Computed values

Formula & Space group & Case & Method & Remark & Result \\
\hline
Au$_4$Ni$_3$ & Cm & - & PET-OMat-S (machine-learned potential) & - & lowest optical-branch frequency at the BZ center (negative for an imaginary mode) 67.93 cm-1 \\
PdZr$_3$ & Pm-3n & - & GGA-PBEsol & - & bulk elastic modulus 125 GPa \\
Br$_2$Cl$_2$CuInTl & Cmcm & - & HSE & - & calculated band gap 0.00 eV \\
Ag$_2$HfMgSe$_4$ & I-4 & - & AM05 & - & formation energy -0.70 eV/atom \\
Co7Pd & P-6m2 & +0.5% biaxial strain in the (10-10) plane & GGA-PBEsol & - & atomic volume 11.1 Å³ per atom \\
PtS$_4$Ta$_3$Te$_4$ & R3m & - & GGA-PBEsol & - & atomic volume 22.8 Å³ per atom \\
Au$_3$Co & Pm-3m & using the CoPt$_3$ cell parameters & r²SCAN & doubtful & net magnetization 0.50 Bohr magnetons per atom \\
BaO$_6$RuTi & P-31c & - & SevenNet-0 (machine-learned potential) & - & G$_{Hill}$ 23.49 GPa; Young's modulus (Voigt–Reuss–Hill average) 63.78 GPa; Γ-point frequency of the computational cell's topmost phonon branch 654.0 cm-1; energy relative to the P312 ordering -0.271 meV atom⁻¹; VRH Poisson's ratio 0.358; polycrystalline P-wave velocity 4.778 km/s \\